## monoclinic Dy₆ReO₁₂ (P2₁/c)
r²SCAN results
phonon mean free path at 50% cumulative lattice thermal conductivity at room temperature (BTE, r2SCAN): 40.9 nm
4-phonon to total scattering rate ratio for heat-carrying modes (phonon BTE, r2SCAN, 300 K): 4.5 %

## monoclinic Pt₂IrTeSe₅ (P2/m)
r²SCAN results
phonon mean free path at 50% cumulative lattice thermal conductivity at room temperature (BTE, r2SCAN): 108.8 nm
4-phonon to total scattering rate ratio for heat-carrying modes (phonon BTE, r2SCAN, 300 K): 5.0 %

## Ba3Ru2O10 (P-1)
r²SCAN results
phonon mean free path at 50% cumulative lattice thermal conductivity at room temperature (BTE, r2SCAN): 9.6 nm
4-phonon to total scattering rate ratio for heat-carrying modes (phonon BTE, r2SCAN, 300 K): 9.0 %

## monoclinic Gd₂Si₂O₇ (gadolinium disilicate) (P2₁/c)
r²SCAN results
phonon mean free path at 50% cumulative lattice thermal conductivity at room temperature (BTE, r2SCAN): 21.7 nm
4-phonon to total scattering rate ratio for heat-carrying modes (phonon BTE, r2SCAN, 300 K): 6.7 %

## orthorhombic CrZrV₂O₆ (Ibca)
r²SCAN results
phonon mean free path at 50% cumulative lattice thermal conductivity at room temperature (BTE, r2SCAN): 64.4 nm
4-phonon to total scattering rate ratio for heat-carrying modes (phonon BTE, r2SCAN, 300 K): 2.8 %
r2SCAN lattice thermal conductivity to linear CTE ratio κL/α at room temperature: 0.90 MW/m

## BaMgHgSb2 (P3m1)
r²SCAN+rVV10 results
phonon mean free path at 50% cumulative lattice thermal conductivity at room temperature (BTE, r2SCAN): 55.8 nm
4-phonon to total scattering rate ratio for heat-carrying modes (phonon BTE, r2SCAN, 300 K): 10.8 %

## YRh(BO3)2 (R32)
r²SCAN results
phonon mean free path at 50% cumulative lattice thermal conductivity at room temperature (BTE, r2SCAN): 31.5 nm
mean κ_lat at room temperature with no phonon–isotope scattering (r2SCAN phonon BTE): 5.60 W m⁻¹ K⁻¹
4-phonon to total scattering rate ratio for heat-carrying modes (phonon BTE, r2SCAN, 300 K): 7.3 %